First-principles data

With r²SCAN with spin–orbit coupling, we obtain for electrons in MgIn2SnAs4 [I-42m] (remark: The undoped crystal's own electrons and holes change the coefficient by 10 μV/K or more up to 10¹⁸ per cm³ at 900 K, and the second set's often at heavier doping and lower temperature too. Those values hang on the gap, and on giving electrons and holes the same relaxation time. r2SCAN usually makes a gap too narrow. HSE06 gives these bands a gap of 0.85 eV) a largest ratio of power factor to scattering time at 900 K with a thermopower of at least 100 μV/K in magnitude of 4.5 ×10¹⁰ W/(m K² s). Calculations on p-type transport in tetragonal BaWO4 with r²SCAN with spin–orbit coupling (remark: The holes are so heavy that they may hop rather than move in bands, which the calculation assumes) yield a (PF/τ)_max (300 K) of 16 ×10¹⁰ W/(m K² s), a (PF/τ)_max (600 K) of 20 ×10¹⁰ W/(m K² s) and a (PF/τ)_max (900 K) of 19 ×10¹⁰ W/(m K² s). With HSE06 with spin–orbit coupling, we obtain for p-type transport in La2N2S [C2/c, #15] a (PF/τ)_max (300 K) of 23 ×10¹⁰ W/(m K² s), a (PF/τ)_max (600 K) of 47 ×10¹⁰ W/(m K² s) and a (PF/τ)_max (900 K) of 74 ×10¹⁰ W/(m K² s). With r²SCAN with spin–orbit coupling, we obtain for p-type transport in Zn2GaPN4 [I-4, #82] a (PF/τ)_max (300 K) of 18 ×10¹⁰ W/(m K² s), a (PF/τ)_max (600 K) of 54 ×10¹⁰ W/(m K² s) and a (PF/τ)_max (900 K) of 76 ×10¹⁰ W/(m K² s). Calculations on p-type transport in NaLi2AsO4 [Pmn21, #31] with HSE06 with spin–orbit coupling (remark: The holes are so heavy that they may hop rather than move in bands, which the calculation assumes) yield a (PF/τ)_max (300 K) of 11 ×10¹⁰ W/(m K² s), a (PF/τ)_max (600 K) of 16 ×10¹⁰ W/(m K² s) and a (PF/τ)_max (900 K) of 16 ×10¹⁰ W/(m K² s). Calculations on holes in PdGeS3 [C2/m] with r²SCAN with spin–orbit coupling (remark: The undoped crystal's own electrons and holes change the coefficient by 10 μV/K or more up to 10¹⁸ per cm³ at 900 K, and the second set's often at heavier doping and lower temperature too. Those values hang on the gap, and on giving electrons and holes the same relaxation time. r2SCAN usually makes a gap too narrow. HSE06 gives these bands a gap of 2.22 eV) yield a largest ratio of power factor to scattering time at 300 K with a thermopower of at least 100 μV/K in magnitude of 6.7 ×10¹⁰ W/(m K² s). Calculations on p-type transport in CaLa2Te4 [I-42d, #122] with HSE06 with spin–orbit coupling yield a largest ratio of power factor to scattering time at 300 K with a thermopower of at least 100 μV/K in magnitude of 4.8 ×10¹⁰ W/(m K² s). With HSE06 hybrid DFT, we obtain for p-type transport in CsNdTe2 [R-3m, #166] a (PF/τ)_max (300 K) of 9.0 ×10¹⁰ W/(m K² s), a (PF/τ)_max (600 K) of 20 ×10¹⁰ W/(m K² s) and a (PF/τ)_max (900 K) of 31 ×10¹⁰ W/(m K² s). With HSE06 hybrid DFT, we obtain for p-type transport in TbCl2F [C2/c, #15] a (PF/τ)_max (300 K) of 19 ×10¹⁰ W/(m K² s), a (PF/τ)_max (600 K) of 37 ×10¹⁰ W/(m K² s) and a (PF/τ)_max (900 K) of 47 ×10¹⁰ W/(m K² s). With r²SCAN with spin–orbit coupling, we obtain for holes in PbSe2 [Pa-3] (remark: The undoped crystal's own electrons and holes change the coefficient by 10 μV/K or more up to 10¹⁸ per cm³ at 300 K, up to 10¹⁹ at 600 K and up to 10¹⁹ at 900 K, and the second set's often at heavier doping and lower temperature too. Those values hang on the gap, and on giving electrons and holes the same relaxation time. r2SCAN usually makes a gap too narrow. HSE06 gives these bands a gap of 0.32 eV) a largest ratio of power factor to scattering time at 300 K with a thermopower of at least 100 μV/K in magnitude of 2.8 ×10¹⁰ W/(m K² s), a largest ratio of power factor to scattering time at 600 K with a thermopower of at least 100 μV/K in magnitude of 11 ×10¹⁰ W/(m K² s) and a largest ratio of power factor to scattering time at 900 K with a thermopower of at least 100 μV/K in magnitude of 23 ×10¹⁰ W/(m K² s). Calculations on n-type conduction in WO(P2O7) [C2/m, #12] with HSE06 with spin–orbit coupling yield a (PF/τ)_max (300 K) of 23 ×10¹⁰ W/(m K² s), a (PF/τ)_max (600 K) of 43 ×10¹⁰ W/(m K² s) and a (PF/τ)_max (900 K) of 53 ×10¹⁰ W/(m K² s). Calculations on p-type transport in AlCl3 [C2/m, #12] with r²SCAN with spin–orbit coupling yield a (PF/τ)_max (300 K) of 14 ×10¹⁰ W/(m K² s), a (PF/τ)_max (600 K) of 25 ×10¹⁰ W/(m K² s) and a (PF/τ)_max (900 K) of 29 ×10¹⁰ W/(m K² s). With HSE06 with spin–orbit coupling, we obtain for n-type conduction in β-tridymite SiO2 [P63/mmc, #194] a (PF/τ)_max (300 K) of 3.5 ×10¹⁰ W/(m K² s), a (PF/τ)_max (600 K) of 9.3 ×10¹⁰ W/(m K² s) and a (PF/τ)_max (900 K) of 16 ×10¹⁰ W/(m K² s). With HSE06 with spin–orbit coupling, we obtain for n-type conduction in C4H6N11NaO2 [C2/c, #15] a (PF/τ)_max (300 K) of 12 ×10¹⁰ W/(m K² s), a (PF/τ)_max (600 K) of 16 ×10¹⁰ W/(m K² s) and a (PF/τ)_max (900 K) of 15 ×10¹⁰ W/(m K² s). Calculations on p-type transport in wurtz-stannite Ag2CdSnS4 with r²SCAN with spin–orbit coupling (remark: The undoped crystal's own electrons and holes change the coefficient by 10 μV/K or more up to 10¹⁹ per cm³ at 900 K, and the second set's often at heavier doping and lower temperature too. Those values hang on the gap, and on giving electrons and holes the same relaxation time. r2SCAN usually makes a gap too narrow. HSE06 gives these bands a gap of 1.41 eV) yield a (PF/τ)_max (300 K) of 6.3 ×10¹⁰ W/(m K² s), a (PF/τ)_max (600 K) of 23 ×10¹⁰ W/(m K² s) and a (PF/τ)_max (900 K) of 37 ×10¹⁰ W/(m K² s). With HSE06 with spin–orbit coupling, we obtain for n-type conduction in Bi2TeSe2 [R3m, #160] a largest ratio of power factor to scattering time at 300 K with a thermopower of at least 100 μV/K in magnitude of 1.0 ×10¹⁰ W/(m K² s), a largest ratio of power factor to scattering time at 600 K with a thermopower of at least 100 μV/K in magnitude of 6.0 ×10¹⁰ W/(m K² s) and a largest ratio of power factor to scattering time at 900 K with a thermopower of at least 100 μV/K in magnitude of 12 ×10¹⁰ W/(m K² s).